Calculated properties

formula & space group & case & method & remark & result \\
\hline
ScBr₃ (scandium bromide) & No. 148 & freestanding sheet, 1 monolayer & r2SCAN+D3(BJ) & - & electron affinity 4.1 eV \\
In₂BiSb₃ & No. 187 & - & r²SCAN & - & density 7.728 g/cm³; mean distance to the nearest neighbour 3.148 Å; mean distance from Bi to its 11 nearest neighbours 3.431 Å; mean distance from Sb to its 11 nearest neighbours 3.426 Å \\
Cd₅ZnS₅Te & No. 8 & - & GGA-PBEsol & - & formation energy -0.6 eV/atom \\
MgYPt₂ & No. 225 & - & r2SCAN-L & doubtful: it includes the strain energy of another functional's geometry & formation energy -1.0 eV/atom \\
In₈P₃As₅ & No. 160 & P_{In}× (site 2 of 8), periodic cell with 48 atoms & r²SCAN & doubtful & net spin moment of the cell 0.222 μB; largest spin moment on one atom 0.029 μB \\
Ca3Pt2Ge3 & P21/m & neutral Pt interstitial, 32-atom cell & HSE & - & density of states within about 0.4 eV of the Fermi level 0.382 states/eV per atom \\
CaRhBi & No. 62 & (010) facet, 9.3 Å thick layer & HSE & doubtful: it includes the strain energy of another functional's geometry & surface energy 0.8 J/m2 \\
MoTe2 & - & Al substituting for Mo in a sheet, 11.1% Al & DFT-LDA & doubtful: the moment doesn't fit the electron count, so bands are partly filled on this k-mesh & net spin moment of the cell 2.058 μB; largest spin moment on one atom 0.220 μB \\